When a (110)-oriented film of lead zirconium fluoride (PbZrF₆) (about 9 Å thick, with H for the outermost F) is calculated with DFT (PBEsol), the electron affinity (EA) is 3.12 eV. When a (100)-oriented surface of InGa₄AsSb₄ (space group Imm2, orthorhombic) (8.7 Å film) is calculated with HSE06 hybrid DFT, the electron affinity (EA) is 3.75 eV. When a two-dimensional structure of HfSHBr is calculated with r2SCAN meta-GGA (remark: doubtful), the electron affinity (EA) is 4.14 eV. We ran DFT (PBEsol) on a (010)-oriented surface of barium tin copper selenide (BaSnCuSe₃) (space group P2₁/m, monoclinic) (8.3 Å film) and found that its electron affinity (EA) is 3.59 eV. When a (010)-oriented surface of indium gallium sulfide (InGaS₂) (space group C2/c, monoclinic) (11.9 Å film) is calculated with r2SCAN+SOC, the electron affinity (EA) is 5.29 eV. When a (112̄0)-oriented surface of HfTi₂SiC₄ (space group P3m1, trigonal) (5.0 Å film) is calculated with DFT (PBEsol), the electron affinity (EA) is 3.52 eV. We ran TM on a (112̄0)-oriented surface of BiGaTeO₆ (space group P312, trigonal) (5.2 Å film) and found that its electron affinity (EA) is 4.64 eV. We ran HSE06 hybrid DFT on a two-dimensional structure of Bi₅SbS₃Te₆ (remark: doubtful) and found that its electron affinity (EA) is 4.41 eV.